Zn₈Pt₄Ca (I4/mmm, #139) | r2SCAN | imaginary dielectric function ε_2 (interband only) at 0.5 eV: 106 | imaginary dielectric function ε_2 (interband only) at 0.75 eV: 49 | imaginary dielectric function ε_2 (interband only) at 1 eV: 26 | imaginary dielectric function ε_2 (interband only) at 1.25 eV: 17 | imaginary dielectric function ε_2 (interband only) at 1.5 eV: 13 | imaginary dielectric function ε_2 (interband only) at 2 eV: 7.0
Rh₂LaSi₂ (I4/mmm, #139) | r2SCAN | avg. Im ε_inter for λ from 800 to 2500 nm: 27
Cs₂P₂S₆ (Immm, #71) | r2SCAN+rVV10 | mean atoms-in-molecules (AIM) basin volume for Cs: 36.0 Å3 | mean atoms-in-molecules (AIM) basin volume for P: 10.3 Å3 | mean atoms-in-molecules (AIM) basin volume for S: 33.1 Å3
AgScLa₂ (Imm2, #44) | r2SCAN | width of the energy range where the principal components of Re ε differ in sign: 0.00 eV | avg. Im ε_inter for λ from 800 to 2500 nm: 47